DFT results

Formula  Space group  System  Method  Strain energy [meV/atom]  Stress along the uniaxial loading direction (positive for tension) [GPa]
stannite Cu2CdSnSe4  I-42m  +1.5% uniaxial strain along [001]  DFT-PBEsol  0.613  0.562